Simulation summary

Compound & Space group & Functional & Real part of the dielectric function at 633 nm & ε″(633 nm) \\
\hline
Al2Ba2Si3 & C2/m & r2SCAN & 10 & 15 \\
Ge4IrLa2Ru & Amm2 & r2SCAN & -1.4 & 13 \\
Rh4PdPt2 & R-3m & r2SCAN & -32 & 25 \\
AsBBa2Pt6 & R-3m & r2SCAN & 2.3 & 21 \\
In2PdRh3Y2 & P3m1 & r2SCAN & -4.8 & 18 \\
BiGaO6Pt & P-31c & r2SCAN & 3.5 & 3.4 \\
GaPd6Pt & P4/mmm & r2SCAN & -14 & 19 \\
GaW4S8 & F-43m & r2SCAN & 13 & 1.9 \\
Mg6RhZn & I4/mmm & r2SCAN & -14 & 23 \\
Al2NbPd9 & P4/mmm & r2SCAN & 0.73 & 43 \\
Fe2MnSi & P4/mmm & r2SCAN & -3.6 & 27 \\
TcTi3Zn2 & P4/mmm & r2SCAN & 12 & 23 \\
PS4Se3Y8 & R-3m & r2SCAN & -5.1 & 3.9 \\
AsBaPPd3 & Cmcm & r2SCAN & 4.2 & 13 \\
Y6Ag5Ge & Cmmm & r2SCAN & -1.9 & 11 \\
Zr5Sb3P & P63/mcm & r2SCAN & -1.9 & 21 \\
SrCaSi4 & I-4m2 & r2SCAN & -3.5 & 11 \\
strontium digermanide & P63mc & r2SCAN & 18 & 14 \\
Ta4C3 & R3m & r2SCAN & 0.82 & 26 \\
AgLa2Zn16 & R3m & r2SCAN & -5.7 & 31 \\
AgGaAl & C2/m & r2SCAN & -18 & 33 \\
Fr2KZnF6 & Fm-3m & r2SCAN & 3.3 & 0.01 \\
AlCoFe4 & P4/mmm & r2SCAN & -2.7 & 18 \\
Cu3RhSc4 & Pmmm & r2SCAN & -3.5 & 8.1 \\
MgPt12In3 & P4/mmm & r2SCAN & 3.2 & 40 \\
B2FeTa2 & Immm & r2SCAN & 2.8 & 18 \\
Ga11Sr3 & Immm & r2SCAN & -5.1 & 26 \\
Br6Cs2HgTe & Fm-3m & r2SCAN+rVV10 & -3.8 & 2.9 \\
CuGaV2 & P4/mmm & r2SCAN & 14 & 23 \\
Pd13Te3 & Fd-3m & r2SCAN & -6.0 & 16 \\
Ba2MoN3 & Cmce & r2SCAN & 3.9 & 1.7 \\
Ta2Cr3Cu & P63/mmc & r2SCAN & 0.65 & 35 \\